Computed values

compound, space group, functional, result
Y₂FeSn₂, C2/m, DFT (r2SCAN), mean Bader charge (Y) 1.56 e; mean Bader charge (Fe) -0.38 e; mean Bader charge (Sn) -1.37 e
CaPd₉In₂, P4/mmm, DFT (r2SCAN), mean Bader charge (Ca) 1.33 e; mean Bader charge (Pd) -0.34 e; mean Bader charge (In) 0.86 e
La₂YCo₂B₂N₃, I4/mmm, DFT (r2SCAN), mean Bader charge (La) 1.73 e; mean Bader charge (Y) 1.98 e; mean Bader charge (Co) -0.15 e; mean Bader charge (B) 0.39 e; mean Bader charge (N) -1.97 e
C16H14F2N2O2, P-1, r2SCAN+rVV10, mean Bader charge (C) 0.30 e; mean Bader charge (H) 0.13 e; mean Bader charge (O) -1.25 e; mean Bader charge (N) -1.34 e; mean Bader charge (F) -0.67 e
TbFe₂Zn₂₀, Fd3̄m, DFT (r2SCAN), mean Bader charge (Tb) 1.38 e; mean Bader charge (Fe) -0.17 e; mean Bader charge (Zn) -0.05 e
SrY2InO, P4/mmm, DFT (r2SCAN), mean Bader charge (Sr) 1.20 e; mean Bader charge (Y) 1.36 e; mean Bader charge (In) -2.34 e; mean Bader charge (O) -1.58 e
α-dibismuth trimolybdenum dodecaoxide, -, DFT (r2SCAN), mean Bader charge (Bi) 2.12 e; mean Bader charge (Mo) 2.77 e; mean Bader charge (O) -1.05 e
TlBa₂LaSe₄, P2/m, r2SCAN+rVV10, mean Bader charge (Tl) 0.49 e; mean Bader charge (Ba) 1.43 e; mean Bader charge (La) 1.86 e; mean Bader charge (Se) -1.30 e
Y₂ScAuC, P4/mmm, DFT (r2SCAN), mean Bader charge (Y) 1.69 e; mean Bader charge (Sc) 1.53 e; mean Bader charge (Au) -2.55 e; mean Bader charge (C) -2.36 e
Ta₂VO₆, P3̄1m, r2SCAN+U, mean Bader charge (Ta) 2.99 e; mean Bader charge (V) 1.64 e; mean Bader charge (O) -1.27 e
AuZn₂Sn₄, R3̄m, DFT (r2SCAN), mean Bader charge (Au) -0.97 e; mean Bader charge (Zn) 0.13 e; mean Bader charge (Sn) 0.18 e
Pt₂Ge₃, R3̄c, DFT (r2SCAN), mean Bader charge (Pt) -0.86 e; mean Bader charge (Ge) 0.57 e
InSnF6, Fm-3m, DFT (r2SCAN), mean Bader charge (In) 2.14 e; mean Bader charge (Sn) 2.45 e; mean Bader charge (F) -0.77 e
C21H18O, P-1, r2SCAN+rVV10, mean Bader charge (C) 0.01 e; mean Bader charge (H) 0.05 e; mean Bader charge (O) -1.20 e
BaSn3O4, P-62c, DFT (r2SCAN), mean Bader charge (Ba) 1.58 e; mean Bader charge (Sn) 1.28 e; mean Bader charge (O) -1.35 e
La₁₂MgNi₅, Immm, DFT (r2SCAN), mean Bader charge (La) 0.71 e; mean Bader charge (Mg) -1.01 e; mean Bader charge (Ni) -1.49 e
ScCo₂AlC, Cmcm, DFT (r2SCAN), mean Bader charge (Sc) 1.72 e; mean Bader charge (Co) -1.08 e; mean Bader charge (Al) 1.71 e; mean Bader charge (C) -1.27 e
ordered PdTe₁.₅Se₀.₅, C2/m, r2SCAN+rVV10, mean Bader charge (Pd) -0.04 e; mean Bader charge (Te) 0.11 e; mean Bader charge (Se) -0.24 e
Y₂IrPd, P4/mmm, DFT (r2SCAN), mean Bader charge (Y) 1.67 e; mean Bader charge (Ir) -1.94 e; mean Bader charge (Pd) -1.40 e
Ni9Zn2Ge, P4/mmm, DFT (r2SCAN), mean Bader charge (Ni) -0.10 e; mean Bader charge (Zn) 0.32 e; mean Bader charge (Ge) 0.22 e
Dy2Ir3Ge5, Ibam, DFT (r2SCAN), mean Bader charge (Dy) 1.70 e; mean Bader charge (Ir) -1.23 e; mean Bader charge (Ge) 0.06 e
GePO₃F, P2₁/c, r2SCAN+rVV10, mean Bader charge (Ge) 1.46 e; mean Bader charge (P) 3.91 e; mean Bader charge (O) -1.51 e; mean Bader charge (F) -0.84 e
BaAu4Al8Si, I4/mmm, DFT (r2SCAN), mean Bader charge (Ba) 1.21 e; mean Bader charge (Au) -3.36 e; mean Bader charge (Al) 1.77 e; mean Bader charge (Si) -1.96 e
Sc₅PdPt₄, P4/mmm, DFT (r2SCAN), mean Bader charge (Sc) 1.67 e; mean Bader charge (Pd) -1.49 e; mean Bader charge (Pt) -1.71 e